DFT results

## Cu3Ga8Ni2 (space group No. 65)
r²SCAN results
real part of the dielectric constant at a wavelength of 633 nm: -0.41
imaginary dielectric function ε2(633 nm): 19

## Ag2IrMg3 (space group No. 65)
r²SCAN results
real part of the dielectric constant at a wavelength of 633 nm: -12
imaginary dielectric function ε2(633 nm): 11